First-principles data

Task: estimate the DFT (PBEsol) result for Mg replacing Li in Hg3Li in P63/mmc (+1.2% biaxial strain in the (0001) plane, 1/6 doping).
Answer: lattice constant a 6.318 Å, lattice constant c 4.746 Å, mean distance from the doped site to its 12 nearest neighbours 3.089 Å and change in volume per atom 0.764 %

Q: What does DFT (PBE) give for CoNiAl2 in Fm-3m?
A: The lattice constant a is 5.758 Å.

Q: What does DFT (PBEsol) give for Zn replacing Ga (site 3 of 4) in AlGa2P3 in P3m1 (1 out of 12)?
A: The lattice constant a is 3.854 Å, the lattice constant c is 18.83 Å, the mean distance from the doped site to its 4 nearest neighbours is 2.342 Å and the change in volume per atom is -0.261 %.

Q: What does DFT (PBEsol) give for Se substituting for As (site 1 of 2) in Al7P2As2Sb3 in Cm (1 in 6)?
A: The lattice constant a is 7.164 Å, the lattice constant b is 4.129 Å, the lattice constant c is 23.61 Å, the mean distance from the doped site to its 4 nearest neighbours is 2.580 Å and the change in volume per atom is 0.157 %.

Task: estimate the DFT (PBEsol) result for Ti substituting for Cr in Cr in Im-3m (6.25% Ti).
Answer: lattice constant a 2.833 Å, mean distance from the doped site to its 8 nearest neighbours 2.483 Å and change in volume per atom 1.937 %

Q: What does DFT (PBEsol) give for ordered RuGe0.25Sn0.75 in R3?
A: The lattice constant a is 7.229 Å, the lattice constant c is 8.592 Å, the density is 10.67 g/cm³, the mean distance to the nearest neighbour is 2.559 Å and the mean distance from Ru to its 13 nearest neighbours is 2.896 Å.

Task: estimate the DFT (PBEsol) result for Al substituting for Ge (site 5 of 5) in Ge5Si9 in R3m (1 in 15).
Answer: lattice constant a 3.895 Å, lattice constant c 66.98 Å, mean distance from the doped site to its 4 nearest neighbours 2.436 Å and change in volume per atom 0.165 %

Q: What does DFT (PBE) give for Bi substituting for S in a sheet of WSSe (1 in 12)?
A: The lattice constant a is 3.260 Å, the height between the outermost atoms is 3.932 Å, the mean distance from the doped site to its 3 nearest neighbours is 2.903 Å and the change in area per atom is 0.443 %.

Q: What does DFT (PBEsol) give for Al replacing Zn in ordered Mg0.6Zn0.4O in C2/m (1 out of 6)?
A: The lattice constant a is 9.976 Å, the lattice constant b is 3.006 Å, the lattice constant c is 7.351 Å, the mean distance from the doped site to its 6 nearest neighbours is 1.977 Å and the change in volume per atom is 0.975 %.

Q: What does DFT (PBEsol) give for O replacing N (site 1 of 4) in B3N2P in Cm (1 out of 12)?
A: The lattice constant a is 10.17 Å, the lattice constant b is 2.795 Å, the lattice constant c is 6.761 Å, the mean distance from the doped site to its 4 nearest neighbours is 1.764 Å and the change in volume per atom is 1.206 %.

Q: What does r2SCAN meta-GGA give for Zn replacing In in As2Ga2InP in P3m1 (1 out of 4)?
A: The lattice constant a is 4.006 Å, the lattice constant c is 9.988 Å, the mean distance from the doped site to its 4 nearest neighbours is 2.404 Å and the change in volume per atom is -2.616 %.

Task: estimate the PBE+D3(BJ) result for V substituting for Mo (next to 6 S) in Mo4S4SeTe3 in P3m1 (25% V).
Answer: lattice constant a 3.290 Å, lattice constant c 25.30 Å, mean distance from the doped site to its 6 nearest neighbours 2.385 Å and change in volume per atom -1.031 %

Task: estimate the r2SCAN meta-GGA result for InGaS3 in C2/m.
Answer: lattice constant a 16.46 Å, lattice constant b 3.774 Å, lattice constant c 7.188 Å, density 4.268 g/cm³, mean distance to the nearest neighbour 2.338 Å and β of the conventional cell 101.9 °

Task: estimate the DFT (PBE) result for MnSnAs2O8 in C2/m.
Answer: lattice constant a 8.383 Å, lattice constant b 5.617 Å, lattice constant c 6.925 Å, density 4.602 g/cm³, mean distance to the nearest neighbour 1.771 Å and β of the conventional cell 92.42 °

Q: What does DFT (PBEsol) give for Fe2TiV in P4/mmm?
A: The lattice constant a is 2.874 Å, the lattice constant c is 5.809 Å, the density is 7.283 g/cm³, the mean distance to the nearest neighbour is 2.482 Å and the shortest distance between two atoms is 2.465 Å.

Q: What does DFT (PBEsol) give for PtAu in P4/mmm?
A: The lattice constant a is 2.810 Å, the lattice constant c is 12.11 Å, the density is 20.42 g/cm³, the mean distance to the nearest neighbour is 2.781 Å and the shortest distance between two atoms is 2.751 Å.